* hexagonal NbP in P-6m2, biaxially strained by -1.5% in the (0001) plane: PET-MAD-S 1.6 (machine-learned potential) ΔE vs. the undeformed cell 6.274 meV/atom, average in-plane stress (σxx + σyy)/2 (tensile > 0) -4.261 GPa
* orthorhombic WCrO4 in Immm, +3% [001]/[010] shear strain: PBE ⟨dNN⟩ 1.957 angstrom, min. O–1NN distance 1.930 angstrom, distance from O to its farthest first-shell neighbor 2.024 angstrom
* LaNiIn2 in Cmmm: PET-OMat-S (machine-learned potential) incompressibility 69 GPa
* Ge3Si3N8 in P-6: LAK effective mass of electrons 0.36 m_e
* Ba2ZrTiO6 in P4/mmm, +2% biaxial strain in the (001) plane: SevenNet-0 (machine-learned potential) ΔE vs. the undeformed cell 10.51 meV/atom, average in-plane stress (σxx + σyy)/2 (tensile > 0) 5.718 GPa
* trigonal Mg3Si2GeP6 in P31m: PBEsol enthalpy of formation -0.18 eV atom⁻¹
* trigonal InGa5N6 in P3m1, (0001) plane strained biaxially by +3%, remaining dimensions unchanged: r2SCAN harmonic average of the effective mass of holes over crystal directions 0.539 m_e, ΔE vs. the undeformed cell 27.54 meV/atom, average in-plane stress (σxx + σyy)/2 (tensile > 0) 11.52 GPa
* monoclinic Y2InN3 in C2/m: PBEsol energy per atom referenced to the Immm atomic arrangement -2.248 meV/atom
* wurtzite ZnO in P63mc, at 2 GPa: HSE06@PBE computed band gap 2.60 eV [measured: ZnO (wurtzite, P63mc) at ambient pressure: band gap 3.37 eV]
* MgZn2-type ScFe2, FM state: PBEsol average DOS within approximately ±0.4 eV of the Fermi level 0.951 states/eV per atom, spin polarization ratio near the Fermi energy 2.87 %, largest atomic spin magnetic moment 1.474 Bohr magnetons
* trigonal YInAlN3 in P3m1: PBE a-axis length 3.264 angstrom, c lattice constant 7.866 angstrom, ρ 6.242 g/cc, ⟨dNN⟩ 2.256 angstrom
* Mo2SSe3 in P-6m2, +0.75% biaxial strain in the (0001) plane: LDA computed band gap 0.29 eV
* rhombohedral Sr2BiTaO6 in R-3: PBEsol volume per atom 14.7 Å³ per atom
* trigonal Sn2Si in P3m1: PBE (remark: doubtful) second-order elastic constant C44 26.61 GPa, isotropic Poisson ratio (VRH) 0.351, theoretical Vickers hardness (Hv, empirical model) 2.341 GPa, polycrystalline longitudinal elastic wave velocity vl 3.755 km s⁻¹, isotropic aggregate VS 1.801 km s⁻¹, Debye temperature from elastic wave velocities 192.4 K
* η-Hf3N2 in R-3m, +2% uniaxial strain along [0001], other dimensions held: PW91 average DOS within approximately ±0.2 eV of the Fermi level 0.329 states/eV per atom
* ReRu9 in P-6m2, +1% biaxial strain in the (0001) plane: LDA strain perpendicular to the (0001) plane -0.524 %